Task: estimate the r2SCAN molecular dynamics result for one impact of a neutral 25 eV Ar atom on α-quartz SiO2(0001) bearing 9.7 nm⁻² geminal silanols, OH-to-F exchanged at 6.3 nm⁻² (θ = 0°, impact parameters 0.42 Å to the topmost F and 1.70 Å to H 0.1 Å below the top, T = 0 K, depth z positive into the slab from the highest host atom, z < 0 above it) (remark: the total energy wasn't well conserved; one trajectory, not a mean).
Answer: lattice kinetic energy of the slab at time 71.2 fs 7.61 eV, lattice kinetic energy of the slab at time 111.7 fs 9.43 eV, lattice kinetic energy of the slab at time 152.2 fs 8.82 eV, lattice kinetic energy of the slab at time 233.2 fs 6.91 eV, lattice kinetic energy of the slab at time 273.7 fs 6.28 eV and lattice kinetic energy of the slab at time 314.2 fs 5.82 eV

Q: What does r2SCAN molecular dynamics give for one impact of a neutral 50 eV Kr atom on fluorinated monoclinic HfO2(-111), with 18.3 F per nm² (incident along the normal, on a line that passes 1.14 Å from F 1.0 Å above the top and 1.30 Å from Hf 0.5 Å below the top, slab at 0 K, depths below the host's highest atom, negative above it) (remark: one trajectory, not a mean)?
A: The lattice kinetic energy of the slab at time 316.2 fs is 16.20 eV and the lattice kinetic energy of the slab at time 522.7 fs is 11.43 eV.